DFT results

| formula | space group | case | theory | remark | result | observed |
|---|---|---|---|---|---|---|
| InGaAlSb3 | P1 | Sn(In) (site 1 of 2), 1 in 4 | r²SCAN | - | lattice parameter a 4.452 angstrom; cell length b 7.291 angstrom; unit-cell parameter c 11.80 angstrom; mean distance between the dopant and its 4 nearest neighbours 2.880 angstrom; relative variation of the volume per atom 1.031 % | - |
| HfTi7Si8 | Pm | substitutional vanadium impurity at the titanium site (site 7 of 7), 1 in 14 | GGA-PBE | - | D(E) averaged from about 0.4 eV below to about 0.4 eV above E_F 0.431 states/eV per atom | - |
| NbBiCl | P3m1 | sheet, 1 layer | rev-vdW-DF2 | - | E_form -0.5 eV per atom | - |
| Cd3ZnS2Se2 | R3m | (11-20) face, 10.3 Å film | PBE+D3 | - | electron affinity 4.1 eV | - |
| TiPdSi2 | P21/m | (100) surface, 9.7 Å film | GGA-PBE | doubtful: it includes the strain energy of another functional's geometry | surface energy σ 1.2 J m-2 | - |
| YSc2AlN4 | R3m | - | GGA-PBE | doubtful: the gap is so narrow that the bands may be inverted | electron effective mass 0.27 m0 | - |
| Sn3PtSe8 | C2/m | sheet, 1 layer | PBE0@PBE | - | electron affinity 4.5 eV | - |
| orthorhombic PtSi | Pnma | (001) surface, 15.0 Å film | r²SCAN | - | D(E) averaged from about 0.2 eV below to about 0.2 eV above E_F 0.317 states/eV per atom | - |
| In3Al3AsSb5 | Pmm2 | - | HSE | - | calculated largest energy gap near the Fermi level 1.025 eV; calculated E_gap (HOMO-LUMO) 1.025 eV | - |
| zinc-blende ZnO | - | - | HSE06@PBE | - | calculated smallest direct gap 2.439 eV | band gap 3.27 eV (zinc blende) |
| Ga2TeSe | P3m1 | - | MACE-MPA-0+D3(BJ) (machine-learned potential) | - | cell volume per atom 27 Å³ per atom | - |
| AlGaTeSe | - | sheet | PBE0@PBE | doubtful | E_vac − E_VBM 5.9 eV | - |